DFT-r2SCAN run on amorphous In-Zn mixed oxide with a molar In-to-Zn ratio of 1:2, 12 non-hydroxyl O atoms (those within 4 Å of the defect) at interstitial H (charge +1; as a hydroxyl; nearest metals Zn at 2.3 Å, Zn at 2.5 Å, In at 2.7 Å, In at 2.7 Å and In at 2.7 Å) (remark: not checked against measurements; a learned potential made the glass; without the cell's charged background, about 0.2 eV higher per unit of positive charge) finished: average initial-state O 1s BE shift vs. the same atoms in the defect-free cell = 0.16 eV
DFT-r2SCAN run on a-InGaZnO₄ (low density, 4.75 g/cc), 17 O atoms (those within 4 Å of the defect) at an O vacancy holding two H (charge 0; as two H on metals; the missing O was bonded to 1 In and 3 Zn; nearest metals Zn at 1.8 Å, In at 1.9 Å, Zn at 2.0 Å, Zn at 3.2 Å and Zn at 3.2 Å) (remark: not checked against measurements; a learned potential made the glass; includes a lasting rearrangement of the glass) finished: average initial-state O 1s BE shift vs. the same atoms in the defect-free cell = 0.11 eV
DFT-r2SCAN run on amorphous In-Ga oxide (In:Ga = 2:1), 12 O atoms (those within 4 Å of the defect) at an O vacancy holding one H (charge +1; as H on metal; the missing O was bonded to 2 In and 2 Ga; nearest metals In at 1.9 Å, Ga at 2.0 Å, In at 2.1 Å, Ga at 2.9 Å and Ga at 3.6 Å) (remark: not checked against measurements; a learned potential made the glass; includes a lasting rearrangement of the glass; without the cell's charged background, about 0.2 eV higher per unit of positive charge) finished: average initial-state O 1s BE shift vs. the same atoms in the defect-free cell = -0.12 eV
DFT-r2SCAN run on amorphous phase of In-Ga-Zn-O with 5:1:6 cation stoichiometry, 90 O atoms, pristine structure from quench run 5 (remark: not checked against measurements; a learned potential made the glass) finished: mean deviation of the initial-state 1s binding energy from the all-oxygen average for the 11 oxygen atoms bonded to 1 In, 1 Ga and 2 Zn = 0.30 eV, mean O 1s core-level binding-energy shift in the initial-state approximation for the 3 sites coordinated by 1 In and 2 Zn, referenced to the mean of all O sites = -0.39 eV, mean O 1s core-level binding-energy shift in the initial-state approximation for the 12 sites coordinated by 1 In and 3 Zn, referenced to the mean of all O sites = -0.01 eV, mean initial-state ΔEB(O 1s) for the 3 sites with O–Zn coordination number 4 (zero at the mean of all O sites) = 0.20 eV
DFT-r2SCAN run on amorphous Ga-Zn mixed oxide with a molar Ga-to-Zn ratio of 1:1, 13 O atoms (those within 4 Å of the defect) at an O vacancy (charge 0; the missing O was bonded to 1 Ga and 2 Zn; nearest metals Ga at 1.4 Å, Zn at 1.5 Å, Zn at 1.8 Å, Ga at 3.3 Å and Ga at 3.4 Å) (remark: not checked against measurements; a learned potential made the glass) finished: average initial-state O 1s BE shift vs. the same atoms in the defect-free cell = -0.05 eV
DFT-r2SCAN run on amorphous Ga2O3, 108 O atoms, defect-free, quenched sample 7 (remark: not checked against measurements; a learned potential made the glass) finished: mean initial-state ΔEB(O 1s) for the 99 sites with O–Ga coordination number 3 (zero at the mean of all O sites) = 0.00 eV, mean initial-state ΔEB(O 1s) for the 7 sites with O–Ga coordination number 4 (zero at the mean of all O sites) = 0.19 eV
DFT-r2SCAN run on amorphous In-Ga oxide (In:Ga = 3:1), 12 non-hydroxyl O atoms (those within 4 Å of the defect) at interstitial H (charge +1; as a hydroxyl; nearest metals Ga at 2.2 Å, In at 2.6 Å, In at 2.6 Å, In at 2.7 Å and In at 2.7 Å) (remark: not checked against measurements; a learned potential made the glass; without the cell's charged background, about 0.2 eV higher per unit of positive charge) finished: average initial-state O 1s BE shift vs. the same atoms in the defect-free cell = 0.17 eV
DFT-r2SCAN run on amorphous In-Zn mixed oxide with a molar In-to-Zn ratio of 1:1, 13 O atoms (those within 4 Å of the defect) at an O vacancy (charge +2; the missing O was bonded to 3 In and 1 Zn; nearest metals Zn at 1.8 Å, In at 2.5 Å, In at 2.7 Å, In at 2.7 Å and Zn at 3.0 Å) (remark: not checked against measurements; a learned potential made the glass; includes a lasting rearrangement of the glass; without the cell's charged background, about 0.2 eV higher per unit of positive charge) finished: average initial-state O 1s BE shift vs. the same atoms in the defect-free cell = -0.08 eV
DFT-r2SCAN run on amorphous In-Ga oxide (In:Ga = 1:5), 18 O atoms (those within 4 Å of the defect) at an O vacancy with one H 3.0 Å away (charge -1; as H on metal; the missing O was bonded to 3 Ga; the metals nearest to the vacant site are Ga at 1.4 Å, Ga at 1.7 Å, Ga at 2.2 Å, Ga at 3.5 Å and Ga at 3.5 Å) (remark: not checked against measurements; a learned potential made the glass; metals trap two of the electrons, and in HSE06 such forms are almost never as stable as charge +1; includes a lasting rearrangement of the glass; without the cell's charged background, about 0.2 eV higher per unit of positive charge) finished: average initial-state O 1s BE shift vs. the same atoms in the defect-free cell = 0.06 eV
DFT-r2SCAN run on In₂O₃ (amorphous), 17 O atoms (those within 4 Å of the defect) at an O vacancy holding one H (charge -1; as H on metal; the missing O was bonded to 3 In; nearest metals In at 1.7 Å, In at 1.9 Å, In at 2.2 Å, In at 3.3 Å and In at 3.7 Å) (remark: not checked against measurements; a learned potential made the glass; the structure isn't a minimum in HSE06; it may ionize in a larger cell; metals trap two of the electrons, and in HSE06 such forms are almost never as stable as charge +1; without the cell's charged background, about 0.2 eV higher per unit of positive charge) finished: average initial-state O 1s BE shift vs. the same atoms in the defect-free cell = -0.06 eV